[HSE06] trigonal HfZr3STe7 (space group P3m1): DOS near EF (about ±0.4 eV) = 0.170 states/eV per atom
[optB86b-vdW] NiSn4 (space group Fmmm): DOS near EF (about ±0.4 eV) = 0.462 states/eV per atom
[r²SCAN] tetragonal Ni3Ga2In (space group P4/mmm): DOS near EF (about ±0.4 eV) = 0.408 states/eV per atom, maximum zone-centre vibrational frequency of the computational cell = 245.6 1/cm
[PBEsol+SOC] CoIrNi2Cu8 (space group I4/mmm): DOS near EF (about ±0.4 eV) = 0.829 states/eV per atom, largest atomic spin magnetic moment = 1.591 Bohr magnetons, magnitude of the largest atomic orbital magnetic moment = 0.125 Bohr magnetons
[TPSS] tetragonal Nb2Mo2V3CrC4 (space group I4mm): DOS near EF (about ±0.4 eV) = 0.601 states/eV per atom
[r²SCAN] β-PtAl: DOS near EF (about ±0.4 eV) = 0.310 states/eV per atom
[r²SCAN] monoclinic Ir3Si2 (space group C2/m): DOS near EF (about ±0.4 eV) = 0.205 states/eV per atom
[PBEsol] NbVB4 (space group Pmma), 2 + 2 superlattice: DOS near EF (about ±0.4 eV) = 0.421 states/eV per atom, isotropic shear modulus μ (Hill approximation) = 230.1 GPa, modulus of elasticity (Hill average) = 549.0 GPa, Poisson's ratio (Hill) = 0.193, polycrystalline longitudinal sound velocity = 9.934 km s⁻¹, transverse elastic wave velocity in the polycrystal = 6.127 km s⁻¹